DFT results

HSE06-D3(BJ) on r2SCAN+rVV10 geometries run on a bilayer of WSSe (S-W-Se from the bottom) on MoSSe (S-Mo-Se from the bottom) midway between AbA BaB and AbA CbC stacking, sites lettered from the bottom, anions in capitals, strained to a common lattice (remark: not checked against measurements; sensitive to the layer spacing, which this method didn't relax) finished: E − E(AbA BaB) = 34.95 meV per unit cell
r2SCAN+rVV10 run on slab model of the tetragonal HfO2 (112) surface (P42/nmc, free-standing, 8 cation layers), indexing cell 3.6 Å × 3.6 Å × 5.2 Å, H2O uptake of 3 per 36 Å² per side (remark: not checked against measurements; it may have no barrier to the lower form; some molecules are loosely bound and turn easily; sensitive to the arrangement of H; only metastable; the k-mesh can miss a band edge) finished: IP (average of both sides) = 6.35 eV, depth of the conduction band minimum below the vacuum level, averaged over both faces = 0.94 eV, theoretical bandgap energy (counting any surface states) = 5.42 eV
ωB97M-V without VV10//ωB97X-D3(BJ) run on gaseous SiEt(NMe2)2, name: bis(dimethylamido)(ethyl)silicon (remark: not checked against measurements) finished: mean static electronic polarizability volume α′ = 19.1 Å^3
r2SCAN+rVV10 run on supported Pt_5 cluster on bare β-phase Mo2N(001), minimum-energy configuration found, non-reacted with the surface (remark: this method missed its lab check; the slab's magnetism may be an artefact; a cluster changed between flat and heaped in this method) finished: average adatom–adatom binding energy per atom of the cluster, isolated-adatom reference (positive = attractive) = 0.03 eV, energy per atom above the bulk-metal reference = -0.05 eV, per-atom atomization energy of the supported cluster, to free atoms and the bare surface = 6.16 eV
LAK on r2SCAN geometries run on amorphous mixed oxide of indium, gallium and zinc in the atomic proportions 1:4:1, O atom (bonded to 1 In and 2 Ga; 3.24 Å from the defect) at an O vacancy (charge 0; the missing O was bonded to 1 In and 2 Ga; nearest metals Ga at 1.3 Å, Ga at 1.7 Å, In at 2.5 Å, Ga at 3.1 Å and Ga at 3.4 Å) (remark: such values missed their lab check; a learned potential made the glass) finished: C_Q(¹⁷O) = 4.44 MHz
r2SCAN+rVV10//rev-vdW-DF2 run on Sc(cyclo[C(CH2)CHCHCHCH]) adsorbed on Al/Sc-terminated Al3Sc(111) precovered with 12.1 N per nm², supercell area of 1.16 nm² (remark: the same calculation in rev-vdW-DF2 missed its lab check on clean surfaces; the surface itself rearranges; the layer rearranges into a lower form than its reference; may include a further rebuilding of the surface) finished: E_form (ref. Sc(s), CH4(g), H2(g)) = 3.13 eV, change in E_ads with respect to the pristine surface (positive = less strongly bound) = -2.10 eV
PW6B95-D3(BJ)//ωB97X-D3(BJ) run on gas-phase reaction HCl + cyclo[OSiH2OSiH2OSiH2OSiH2] → HOSiH2OSiH2OSiH2OSiH2Cl, second reactant: a molecular model of a siloxane ring of four Si; surface modeled: silica (remark: not checked against measurements) finished: heat of reaction ΔH at 298 K = 4.2 kJ mol⁻¹
a collision-limit estimate on CCSD(T)//PBE0-D3(BJ) run on the gas-phase reaction ReO3Me → ReO3 + Me (remark: not checked against measurements) finished: log10 of the upper-bound first-order rate constant (s⁻¹) in the high-pressure limit at 200 °C = -17.9, log10 of the upper-bound first-order rate constant (s⁻¹) in the high-pressure limit at 300 °C = -11.6, log10 of the upper-bound first-order rate constant (s⁻¹) in the high-pressure limit at 400 °C = -7.1
CCSD(T)//ωB97X-D3(BJ) run on the gas-phase dissociative ionization e⁻ + GaFBr2 → GaFBr⁺ + Br + 2 e⁻ (remark: not checked against measurements) finished: E_th (thermochemical, 0 K) = 11.95 eV
r2SCAN+SOC run on In4Pd2Y5 [No. 55], at the r2SCAN equilibrium geometry, lattice constants ordered c < a < b finished: a-axis ρ₀λ figure of merit in the constant-mean-free-path approximation = 29.3 ×10⁻¹⁶ Ω m², ρ₀λ product along b (constant mean free path approximation) = 49.7 ×10⁻¹⁶ Ω m², (ρ₀λ)_c, constant mean free path = 14.8 ×10⁻¹⁶ Ω m², resistivity scaling figure of merit ρλ (constant-λ approximation, from orientation-averaged σ) = 24.6 ×10⁻¹⁶ Ω m²
r2SCAN-D4//ωB97X-D3(BJ) run on gas-phase dissociative ionization e⁻ + Ti(C5Me5)(OMe) → Ti(OMe)⁺ + C5Me5 + 2 e⁻ (remark: not checked against measurements) finished: E_th (thermochemical, 0 K) = 10.22 eV
r2SCAN run on a Si dangling bond (backed by two Si and one O) near the interface of SiO2 on Si(001), 1.2 Å into the Si from interface 1, total charge +1, reaction: Si-H → H in one of that atom's back bonds (remark: one path at one site in one model; the same calculation in HSE06 missed its lab check) finished: energy of the transition state relative to the neutral passivated site alone and a hole at the valence edge of Si = 2.12 eV, energy of the final state relative to the neutral passivated site alone and a hole at the valence edge of Si = 2.08 eV